## Co4Al3Si (P4/mmm)
PBEsol+SOC results
density of states within about 0.2 eV of the Fermi level: 0.519 states/eV per atom
largest spin moment on one atom: 0.444 μB
largest orbital moment on one atom, in size: 0.013 μB

## Pd₉Fe₂Hf (P4/mmm, #123), +2% isotropic strain within the (110) plane
GGA-PBEsol results
density of states within about 0.4 eV of the Fermi level: 0.847 states/eV per atom
spin polarisation near the Fermi level: -35.33 %
largest spin moment on one atom: 3.415 μB
energy relative to the unstrained cell: 12.04 meV/atom
mean in-plane stress, positive in tension: 6.532 GPa

## In2CrO6 (I-42m)
r²SCAN results
volume: 12.3 Å³/atom

## Mn2FeAs (F-43m), -1% uniaxial strain along [111]
GGA-PBEsol results
density of states within about 0.2 eV of the Fermi level: 0.777 states/eV per atom
mean Fermi velocity: 1.671 10⁵ m/s
spin polarisation near the Fermi level: 96.84 %
largest spin moment on one atom: 2.617 μB
energy relative to the unstrained cell: 1.206 meV/atom
uniaxial stress, positive in tension: -3.426 GPa